Simulation summary

DFT (PBEsol) gives Zr₅TiTa₂N₂ [No. 139] (remark: doubtful: the cell and its end members may not have kept one structure) an energy of mixing from Ti3TaN and Zr3TaN in the Pm-3m structure of 13.76 meV/atom.
r2SCAN meta-GGA gives ZrTi₂TaN [No. 123] (remark: doubtful: the cell and its end members may not have kept one structure) an energy of mixing from Ti3TaN and Zr3TaN in the Pm-3m structure of 17.41 meV/atom.